crystal	space group	case	theory	result
trigonal CdHgZnS₃	P3m1	-	MACE-MPA-0 (machine-learned potential)	compression modulus 54 GPa
orthorhombic Ru₂CoNiAl₄	Cmmm	biaxial ε_∥ = -3%, (001) plane	DFT-r2SCAN	length of lattice vector a 5.720 Å; lattice parameter b 11.14 Å; c-axis length 3.028 Å; mass per unit volume 7.362 g cm⁻³; average nearest-neighbor distance 2.491 Å; shortest Al–neighbor distance in the first coordination shell 2.480 Å